Calculated properties

- gaseous TaCl3(OiPr)2, name: trichlorodiisopropoxotantalum: ωB97X-D3(BJ) Hirshfeld charge on Ta 0.72 e, minimum Hirshfeld charge on a single Cl atom -0.23 e, most positive Hirshfeld charge on a single Cl atom -0.18 e, Hirshfeld charge on each isopropoxo ligand -0.04 e